Simulation summary

HSE06 gives In on Ga's site next to Zn on Ga's site in wurtzite GaN (P63mc) (charge 0, spin 1/2, about Cs symmetry, nucleus: Ga with 4 N at 1.91 to 1.95 Å, 3.8 Å from the atom with the most spin, mean of 2 alike) (remark: the isotropic part lacks core polarization) an A_iso(⁶⁹Ga) of -29.4 MHz and an axial hyperfine coupling constant b of ⁶⁹Ga (with A∥ = a + 2b) of -0.56 MHz.
r2SCAN on HSE06 geometries gives a lithium–silicon defect pair (Li_Ga–Si_Ga) in monoclinic Ga₂O₃ (charge 0, spin 1/2, on the Ga site with 4 O at a mean 1.84 Å and the Ga site with 4 O at a mean 1.84 Å, about C1 symmetry, nucleus: Ga with 6 O at 1.93 to 2.08 Å, 2.01 Å from the atom with the most spin) (remark: the isotropic part lacks core polarization; in a test radical the isotropic part was over 25% off the all-electron value) an A_iso(⁶⁹Ga) of -58.6 MHz and an axial hyperfine coupling constant b of ⁶⁹Ga (with A∥ = a + 2b) of -0.69 MHz.
PBEsol on HSE06 geometries predicts that a boron–vacancy defect pair (B_Ga–V_Ga) in zincblende GaAs (charge -2, spin 1/2, about Cs symmetry, nucleus: Ga with 4 As at 2.44 to 2.50 Å, 2.5 Å from the atom with the most spin, mean of 2 alike) (remark: the isotropic part lacks core polarization) has an A_iso(⁶⁹Ga) of -18.5 MHz and an axial hyperfine coupling constant b of ⁶⁹Ga (with A∥ = a + 2b) of 3.18 MHz.